Simulation summary

We ran r²SCAN+U+rVV10 on Bi2NiO5 (Cc, no. 9) and found that its formation energy from the elements is -1.11 eV/atom.
When Cu4Ti3O8 (P2/c, no. 13) is calculated with DFT (r2SCAN), the formation energy from the elements is -2.17 eV/atom.
When FeSnSe3 (P-1) is calculated with r²SCAN+rVV10, the formation energy from the elements is -0.33 eV/atom.
We ran r²SCAN+U+rVV10 on KV2I6 (C2/m, no. 12) and found that its formation energy from the elements is -0.85 eV/atom.
We ran DFT (r2SCAN) on ordered ScZr4.5Ti0.5B12 (P6/mmm, no. 191) and found that its formation energy from the elements is -1.04 eV/atom.
When MnSi2 (Fddd) is calculated with DFT (r2SCAN), the formation energy from the elements is -0.11 eV/atom.
We ran DFT (r2SCAN) on Ta3WMn4 (Im-3m, no. 229) and found that its formation energy from the elements is -0.03 eV/atom.
We ran r²SCAN+rVV10 on ZnFeAuSe3 (P222, no. 16) and found that its formation energy from the elements is -0.40 eV/atom.
When MoMnP (Pnma) is calculated with DFT (r2SCAN), the formation energy from the elements is -0.50 eV/atom.
When LaTiSbS6 (Cmc21, no. 36) is calculated with r²SCAN+rVV10, the formation energy from the elements is -1.10 eV/atom.
When InIrO (P-3, no. 147) is calculated with DFT (r2SCAN), the formation energy from the elements is -0.97 eV/atom.
We ran hybrid DFT (HSE06) on NaInSnO4 (Pnma) and found that its formation energy from the elements is -1.67 eV/atom.
We ran r²SCAN+rVV10 on HgAuTe2 (R-3m, no. 166) and found that its formation energy from the elements is -0.05 eV/atom.
When SrMn2Co2Al2Ge2 (I4mm, no. 107) is calculated with DFT (r2SCAN), the formation energy from the elements is -0.36 eV/atom.
We ran r²SCAN+U on Ga3MoO6 (P21/m, no. 11) and found that its formation energy from the elements is -2.11 eV/atom.
We ran r²SCAN+rVV10 on FrBiPo2 (R-3m, no. 166) and found that its formation energy from the elements is -0.55 eV/atom.